Computed values

otherwise pristine GaP(001)-2×4 in the mixed-dimer model, reaction CH3* + H* → CH4(g) (recombinative desorption) at the two atoms of one dimer (Ga-CH3 and P-H), 2.36 nm² surface cell by HSE06-D3(BJ)//r²SCAN+rVV10 (remark: not checked against measurements; the surface rearranged as it relaxed) -> ΔE_rxn (separated products) 0.20 eV, pre-desorption reaction energy (to adsorbed products) 0.05 eV, desorption energy of the gaseous product 0.15 eV
Ga on Al's site near the interface of amorphous Al2O3 on amorphous InGaZn4O7, 5.2 Å into the amorphous Al2O3 from interface 1, at a site bonded to 4 O, Fermi level at the VBM of amorphous InGaZn4O7, against α-Ga and fcc Al by HSE06 hybrid DFT (remark: one site in one model; a hybrid's energy for a metal is a doubtful reference; not checked against measurements) -> defect formation energy E_f for q = 0 2.91 eV
Zn2SnO4 [P4122], Cl on O's site, on the 8d site with 3 Zn + 1 Sn neighbours at a mean 2.04 Å, with the pure elements as reservoirs by rev-vdW-DF2 with HSE06 band edges (remark: not converged with the cell's size; not checked against measurements) -> formation energy ΔEf with the Fermi level at the center of the bandgap 1.06 eV, thermodynamically stable charge state at EF = E_VBM + Eg/2 1 e
rutile TiO2 with 1 La for Ti and 1 V for Ti in 8 formula units, lowest arrangement found, stress-free, space group P1, the ideal rutile cell's axes a ≤ b by r²SCAN+rVV10 (remark: this method missed its lab check; the rutile cell is partly reconstructed; the cell is polar, so this may be a frozen ferroelectric's response; undoped rutile TiO2 comes out much too soft) -> soft TO mode frequency for E ∥ a 244 1/cm, soft-mode frequency along the b axis 66 1/cm, c-axis soft-mode frequency 109 1/cm, soft-mode fraction of the ionic dielectric constant along a 0.12, proportion of the ionic dielectric response along b arising from the soft phonon 0.13, ratio of the soft-mode dielectric strength to the ionic permittivity along c 0.27
orthorhombic Rh2Si [Pnma], Rh-site Cl, Rh (4c), 1NN: Si, 2.47 Å by r2SCAN meta-GGA -> ΔV_rel, 192-site supercell 7.4 Å3, minimum interatomic distance between the defect atom and Rh 2.40 Å, Δr(Cl), displacement of the defect atom from the site centre 0.59 Å, Bader net charge of the chlorine atom forming the defect -0.50 e
clean Cu(100), ordered monolayer of the alkyne C6H10 (R-C≡CH → RCC* + ½ H2, R = butyl), areal density 4.51 nm⁻², 2-molecule supercell by optB88-vdW on rev-vdW-DF2 geometries (remark: not checked against measurements) -> SAM formation energy per molecule vs the unfunctionalized surface and gas-phase precursor (negative if exothermic) -1.34 eV
aqueous reaction with reactants CH3C(O)OOH and Si(GeH3)4 and products CH3COOH and Si(GeH3)3(OGeH3), non-ionized species at 1 mol·L⁻¹ in pure water, solvent not modeled explicitly by PBE0-D3(BJ)/SMD//B3LYP-D4 (remark: checked against only a few measurements) -> ΔG at 25 °C -378.5 kJ/mol
amorphous In-Ga-Zn-O (In:Ga:Zn = 3:1:2), O atom (bonded to 1 In, 1 Ga and 1 Zn at 1.83 to 2.21 Å), sample 1, generated by quenching, no defect introduced by r²SCAN with semicore states (remark: such values missed their lab check; a learned potential made the glass) -> ¹⁷O quadrupolar coupling constant C_Q 3.09 MHz
gas-phase ligand exchange Zn(CH3)2 + Zn(C2H5)2 → Zn(C2H5)(CH3) + Zn(C2H5)(CH3) by ωB97M-V//ωB97X-D3(BJ) -> Eckart tunneling correction factor for the highest transition state at 100 °C 1, Eckart tunneling correction factor for the highest transition state at 200 °C 1, Eckart tunneling correction factor for the highest transition state at 300 °C 1, Eckart tunneling correction factor for the highest transition state at 400 °C 1
cubic C (carbon) [Fd-3m], substitutional vanadium atom, charge-neutral, 1 unpaired spin by r²SCAN + T-matrix and Boltzmann transport (remark: this method missed its lab check; leaves out scattering by the defect's spin or reorientation; rough, as it's largely extrapolated to long waves; rough, as its electronic state depends on the k-points) -> phonon thermal conductivity at 300 K and a defect density of 1 × 10²¹ cm⁻³ 140 W/m·K
SiH2OH(ads) → SiH2(ads) + OH(ads) on Si-terminated t-WSi2(112) by r²SCAN+rVV10//rev-vdW-DF2 (remark: not checked against measurements) -> ΔE of reaction with adsorbates at infinite separation -0.41 eV
polar orthorhombic (Pca21) ZrO2 with La on 3.12% of the cation sites, Gd on 3.12% of the cation sites and compensating vacancies on 1.56% of the O sites, stress-free, one quasi-random Zr30LaGdO63 cell, uniform polarization reversal with the polar and spacer layers swapping roles by r²SCAN+rVV10 (remark: 4f levels left out) -> volume per cation at the transition state 34.49 Å3, calculated bandgap energy (at the transition state) 4.0 eV
InGaZnO4 in a low-density amorphous state at 5.53 g/cm³, In atom (bonded to 5 O at 2.01 to 2.20 Å), sample 4, generated by quenching, no defect introduced by LAK on r²SCAN geometries (remark: such values missed their lab check, which had only other elements; a learned potential made the glass) -> QCC C_Q for In-115 -137 MHz
the gas-phase reaction BH2N(CH3)2 → BH2NCH3 + CH3 by PBE0-D3(BJ) (remark: not checked against measurements) -> ΔH_298K of reaction 357.8 kJ/mol, reaction entropy ΔS at T = 298 K and p = 1 bar 193 J/(mol K)
dipolar dissociation (DD) channel e⁻ + Zr(SH)3 → [SH]⁻ + [Zr(SH)2]⁺ + e⁻ (gas phase) by B2GP-PLYP-D3(BJ)//ωB97X-D3(BJ) (remark: not checked against measurements) -> reaction threshold energy from thermochemistry at 0 K 8.62 eV
polar orthorhombic (Pca21) Hf0.5Zr0.5O2 with Y on 6.25% of the cation sites and compensating vacancies on 1.56% of the O sites, (111) film at 0% biaxial strain, one quasi-random Hf15Zr15Y2O63 cell by r²SCAN+rVV10 -> crystal volume per cation-sublattice site 33.88 Å3, mean anion polar displacement (fluorite reference) 0.271 Å, σin-plane, mean (+ tensile, − compressive) 0.2 GPa
monoclinic HfO2 [P21/c], Cr on Hf's site, net spin 1 μB at charge +1 and 2 μB at charge 0 by r2SCAN meta-GGA (remark: the host also self-traps holes; such energies were too low in their lab check) -> vertical photoionization energy for hole emission from charge state +1 1.52 eV
hydroxylated monoclinic ZrO2(-111), with 4.5 bridging OH per nm², reaction [C4H10O3P]H* + Hf(NMe2)4 → [C4H10O3P]Hf(NMe2)3* + HNMe2 (Hf(NMe2)4 = tetrakis(dimethylamido)hafnium) at a full inhibitor layer of butylphosphonic acid (bound by BuPO3H2 + OH* → PC4H10O3* + H2O; 4.5 per nm²), less one molecule per cell,, 1.33 nm² cell by ωB97M-V//r²SCAN+rVV10 (remark: not checked against measurements; the reference layer relaxed to a lower form; the top may be a constrained point on the way into the layer) -> apparent barrier (transition state vs. separated reactants) -0.86 eV
zinc-blende SiGe [F-43m], vacancy of Ge next to a vacancy of Si, an ordered alloy, in its lowest form at each charge by HSEsol (remark: the spin is unsure; not checked against measurements) -> lowest eigenvalue of the elastic dipole tensor in charge state -2, with the Fermi level at the VBM (positive for lattice expansion) -19.3 eV, intermediate principal value of the force dipole tensor (elastic dipole, positive for dilation of the crystal) in the -2 charge state, EF at the valence band top -19.3 eV, largest principal elastic dipole component, q = -2, Fermi level referenced to and set at the VBM (positive sign for lattice dilation) -11.8 eV
rutile TiO2, (111) film clamped to the lattice of MoO2, space group C2/c, the ideal rutile cell's axes a ≤ b by DFT-LDA (remark: not checked against measurements) -> a-axis lattice constant 4.689 Å, b 4.689 Å, lattice parameter c 2.895 Å, V_cell/Z 31.77 Å3, max. cell-angle deviation from 90° 3.1 °
dissociative electron ionisation of an isolated SiH2(SH) molecule giving neutral SiH(SH), H⁺ and 2 outgoing electrons by r²SCAN-D4//ωB97X-D3(BJ) (remark: not checked against measurements) -> reaction threshold energy from thermochemistry at 0 K 16.08 eV
amorphous SiO2 surface with an OH density of 4.1 nm⁻², reaction [C4H10O3P]* + Mo(CO)6 → [C4H10O3P]Mo(CO)5* + CO at a full inhibitor layer of butylphosphonic acid (bound by BuPO3H2 + OH* → PC4H10O3* + H2O; 3.4 per nm²), 1.45 nm² supercell by r²SCAN+rVV10 (remark: not checked against measurements; one patch of a glass that a learned potential made; the slab has a lower form) -> ΔEr for forming the adsorbed products from the non-interacting reactants 0.43 eV
W segregated at the Σ3 (112)[1-10] symmetric tilt grain boundary in fcc Ir, substitutional at an Ir site 1.4 Å from the GB plane, one solute per 0.72 nm² by r2SCAN meta-GGA (remark: this method missed its lab check) -> solute segregation energy, referenced to a substitutional site in bulk Ir (negative values favour segregation) 0.15 eV
cyclo[CH2CH2CH2CH2CHCH] adsorbed on Si-terminated C49-TiSi2(021) (axes a < c < b) by rev-vdW-DF2 (remark: this method missed its lab check) -> ΔE_ads (negative for stable adsorption) -1.18 eV, formation energy (reference species: CH4(g), H2(g)) 4.04 eV
an isolated pair of neutral H and Y atoms, lowest electronic state found, relative to the separate atoms by scalar-relativistic ωB97M-V (remark: not checked against measurements) -> pair potential V(r) at r = 0.6 Å 64.88 eV, pair potential V(r) at r = 0.7 Å 39.06 eV, pair potential V(r) at r = 0.8 Å 23.99 eV, pair potential V(r) at r = 0.9 Å 14.82 eV, pair potential V(r) at r = 1 Å 8.970 eV, pair potential V(r) at r = 1.1 Å 5.061 eV
clean Ru(0001), surface Ru atom (bonded to 9 Ru, and to N of the adsorbate; 0.1 Å above the adsorbate-free surface's top heavy atom) beside intact adsorbed NF3, adsorption density 0.99 nm⁻² by PBEsol ΔSCF on r²SCAN+rVV10 geometries (remark: its lab check passed, but had no case like this; at best metastable, as a reacted form is lower) -> Ru 3d5/2 XPS peak position on a Fermi-referenced binding-energy scale calibrated with one measured line 279.84 eV, Ru 3d5/2 CLS relative to the substrate component -0.16 eV
gas-phase dissociative ionization e⁻ + HfMeF → HfF + CH3⁺ + 2 e⁻ by ωB97M-V//ωB97X-D3(BJ) (remark: not checked against measurements; the spin-orbit correction may lower a closed shell slightly too much) -> reaction threshold energy from thermochemistry at 0 K 12.65 eV
Cp adsorbed on Rh(111) by RPBE//rev-vdW-DF2 (remark: the same calculation in rev-vdW-DF2 missed its lab check) -> formation energy (reference species: CH4(g), H2(g)) 5.55 eV
gas-phase reaction SeMe(OMe) → SeMe + OMe by a collision-limit estimate on r²SCAN-D4//PBE0-D3(BJ) (remark: not checked against measurements) -> log10 of the upper limit to the high-pressure-limit rate constant (s⁻¹) at 200 °C -4.4, log10 of the upper limit to the high-pressure-limit rate constant (s⁻¹) at 300 °C -0.6, log10 of the upper limit to the high-pressure-limit rate constant (s⁻¹) at 400 °C 2.2
In on Mo's site in free-standing monolayer 2H-MoS2 by HSE06 hybrid DFT (remark: the spin is unsure; such sites, shapes and spins missed their lab check) -> total spin magnetization for charge state 0 3 μB
anatase TiO2 with 1 Be for Ti and 2 interstitial H in 8 formula units, lowest arrangement found, stress-free, space group P1, the ideal anatase cell's axes a ≤ b by GGA-PBEsol (remark: not checked against measurements) -> a-axis lattice constant 3.648 Å, b 3.821 Å, lattice parameter c 9.668 Å, V_cell/Z 33.67 Å3, max. cell-angle deviation from 90° 1.9 °
bare TiN(100), bis(cyclopentadienyl)ruthenium adsorbed, 1.16 nm² cell, gas at 10 Pa by transition-state theory on rev-vdW-DF2//r²SCAN+rVV10 (remark: not checked against measurements) -> log10 of the equilibrium site occupancy (fraction of sites) by the intact molecule at 250 °C, neglecting reactions -6.9